First-principles data

DFT-PBEsol gives RuScMg (No. 189) (remark: doubtful) a density of electronic states g(E) within roughly 0.2 eV on either side of the Fermi level of 0.526 states/eV per atom.

DFT-PBEsol predicts that SnRhIrMn (No. 47) (remark: not the ground state) has a volume of 15.1 A^3/atom.

DFT-PBEsol predicts that ZnMgI2 (No. 194) has a reciprocal of the direction-averaged inverse hole effective mass of 1.084 m_e, a C11 of 28.86 GPa, a C12 of 7.13 GPa, a C13 of 0.36 GPa and a C33 of 8.76 GPa.

DFT-PBEsol gives SnRbAs (No. 156) a K0 of 27 GPa.

DFT-HSE06 predicts that Ba3SrNb2O9 (P-3m1) (-4.5% biaxial strain in the (10-10) plane) has a lowest zone-centre optic mode frequency (negative when imaginary) of -119.2 1/cm.

DFT (LDA) gives AgCa3 (No. 221) a volume of 29.2 A^3/atom.

r²SCANh gives HfBa2S4 (No. 139) a calculated direct band gap of 1.859 eV and a median energy of optical excitations of 6.192 eV.

PBEsol+SOC predicts that Sr4Po3S (Pm-3m) has a calculated direct band gap of 0.888 eV.